## BaNi2Sn (R-3m)
r²SCAN results
bulk elastic modulus: 65 GPa

## HfV4S8 (P63/mmc)
r²SCAN results
bulk elastic modulus: 68 GPa

## κ-Hf9Mo4P
r²SCAN results
bulk elastic modulus: 147 GPa

## FeTiO3 (Cc)
r²SCAN+U results
bulk elastic modulus: 180 GPa
experiment: FeTiO3 (ilmenite, R-3): bulk modulus 170 GPa

## CaZnGa (C2/m)
r²SCAN results
bulk elastic modulus: 55 GPa

## Zr6RuAs2 (P-62m)
r²SCAN results
bulk elastic modulus: 130 GPa

## Mn2FeZnN (P4/mmm)
r²SCAN results
bulk elastic modulus: 144 GPa

## C2H7GdO8S (P-1)
r²SCAN+rVV10 results
bulk elastic modulus: 53 GPa

## Sc5TaN6 (C2/m)
r²SCAN results
bulk elastic modulus: 235 GPa

## Ti6ZnSb2 (P-62m)
r²SCAN results
bulk elastic modulus: 122 GPa

## In2Sn (I4/mmm)
r²SCAN results
bulk elastic modulus: 43 GPa

## Ba2AuZn (Amm2)
r²SCAN results
bulk elastic modulus: 24 GPa

## La6CO2N3 (C2/m)
r²SCAN results
bulk elastic modulus: 124 GPa

## Sr3Cr2O6 (I4/mmm)
r²SCAN+U results
bulk elastic modulus: 126 GPa

## CeNiSnH (Pnma)
r²SCAN results
bulk elastic modulus: 79 GPa

## Y6MnSb2 (P-62m)
r²SCAN+rVV10 results
bulk elastic modulus: 60 GPa